DFT results

formula & symmetry & theory & effective mass of holes in the b direction [m_e] & effective hole mass 29° away from the [101] direction [m_e] & effective hole mass 13° away from the [10$\bar{1}$] direction [m_e] \\
\hline
Ca3MnBr2Cl6 & C2/m & r2SCAN+U+rVV10 & 14 & 15 & 20 \\